Computed values

DFT (r2SCAN) run on Nb2Mo3 intermetallic [C2/m], (1 0 0) surface plane, 6.5 Å thick layer finished: surface energy = 3.25 J/m2
BLYP run on potassium mercury oxide K2HgO2 [I4/mmm], (1 1 0) surface plane, 8.3 Å thick layer finished: surface energy = 0.27 J/m2
DFT (PBEsol) run on FeB-type HfSi [Pnma], (010) surface, 7.5 Å film finished: surface energy = 2.12 J/m2
LDA+U run on TiO2 [P3121], (10-11) surface, 3.9 Å film finished: surface energy = 0.55 J/m2; vs experiment: TiO2 (rutile, P42/mnm): mean surface energy = 2.2 J/m² (surface enthalpy)
MACE-MPA-0+D3(BJ) (machine-learned potential) run on Cd3Hg2S4Se(11-20) surface [R3m], 4.2 Å thick layer finished: surface energy = 0.37 J/m2
PET-OMat-S (machine-learned potential) run on LaCuAl3 [I4mm], (100) surface, 4.3 Å film finished: surface energy = 1.22 J/m2
SevenNet-l3i5 (machine-learned potential) run on Ta2O5 (tantalum pentoxide) [Cmmm], (0 1 0) surface plane, 19.5 Å thick layer finished: surface energy = 0.66 J/m2
DFT-LDA run on Co3Al8 intermetallic [C2/m], (1 0 0) surface plane, 8.1 Å thick layer finished: surface energy = 1.05 J/m2
PET-OMat-S+D3(BJ) (machine-learned potential) run on tantalum niobium phosphide TaNbP2 [Imm2], (0 1 0) surface plane, 8.3 Å thick layer finished: surface energy = 3.44 J/m2
PW91 run on Mg2ZnO3 [P-3m1], (10-10) surface, 10.4 Å film (remark: doubtful: it includes the strain energy of another functional's geometry) finished: surface energy = 2.49 J/m2
DFT (PBEsol) run on yttrium titanium germanide YTiGe [P4/nmm], (1 0 0) surface plane, 6.0 Å thick layer finished: surface energy = 1.76 J/m2
PW91 run on In3P2As [Imm2], (010) surface, 6.3 Å film (remark: doubtful: it includes the strain energy of another functional's geometry) finished: surface energy = 0.66 J/m2